compound & symmetry & system & theory & remark & result \\
\hline
AgZn₂GaSe₄ & No. 6 & vacancy on the Se sublattice (V_Se), 1a (0.14, 0, 0.34) & hybrid DFT (HSE06) & further charges may be stable & (+2/0) transition level above the valence band 0.26 eV; (+2/0) transition level below the conduction band 0.30 eV \\
AgCuZnSiTe₄ & No. 82 & P atom occupying a Si lattice site (P_Si) & hybrid DFT (HSE06) & - & (+1/0) donor level above the valence band 0.36 eV; donor ionization energy (+1/0) 0.62 eV; acceptor ionization energy (0/-1) 0.77 eV; (0/-1) acceptor level below the conduction band 0.21 eV \\
molybdenite (molybdenum disulfide) & No. 194 & Ge atom occupying a Mo lattice site (Ge_Mo) & hybrid DFT (HSE06) & further charges may be stable & acceptor ionization energy (0/-1) 0.26 eV; (0/-1) acceptor level below the conduction band 1.07 eV; (-1/-2) double acceptor level above the valence band 0.85 eV; (-1/-2) double acceptor level below the conduction band 0.48 eV \\
Sr3B2S6 & C2/c & Mn on Sr's site, site 8f at 0.16 0.49 0.59 & r²SCAN with HSE06 band edges & - & (+1/0) donor level above the valence band 0.52 eV; donor ionization energy (+1/0) 2.79 eV \\
schafarzikite-type zinc antimonite & - & vacancy on the Zn sublattice (V_Zn) & hybrid DFT (HSE06) & - & (+2/-1) transition level above the valence band 0.90 eV; (+2/-1) transition level below the conduction band 2.73 eV; (-1/-2) double acceptor level above the valence band 0.93 eV; (-1/-2) double acceptor level below the conduction band 2.70 eV \\
BiCuPdSe3 & P212121 & Cu on Pd's site & hybrid DFT (HSE06) & - & (+1/0) donor level above the valence band 0.35 eV; donor ionization energy (+1/0) 0.65 eV; acceptor ionization energy (0/-1) 0.84 eV; (0/-1) acceptor level below the conduction band 0.16 eV \\
low quartz (silica) & - & vacancy on the O sublattice paired with a N atom occupying an O lattice site (V_O–N_O) & hybrid DFT (HSE06) & N_O–v_O(+2) is lower with its parts further apart; a lower state of N_O–v_O(+2) may be missing; N_O–v_O(+2) may not be converged; N_O–v_O(+1) is lower with its parts further apart & (+2/+1) double donor level above the valence band 1.23 eV; (+2/+1) double donor level below the conduction band 6.58 eV \\
β-Li3PO4 & Pmn21 & C on O's site, site 4b at 0.21 0.69 0.4 & r²SCAN with HSE06 band edges & - & (+4/+3) transition level above the valence band 0.96 eV \\